Task: estimate the r2SCAN result for cubic LiPdGa<sub>2</sub> (Fm-3m).
Answer: unscreened Drude plasma energy 7.24 eV, lowest plasmon excitation energy 13.66 eV, plasmonic quality factor −ε<sub>1</sub>/ε<sub>2</sub> at 633 nm 0.15, solar absorptivity of the opaque material 32 %, daylight transmission at 10 nm thickness 24 % and average interband contribution to Im(ε) in the 800–2500 nm range 19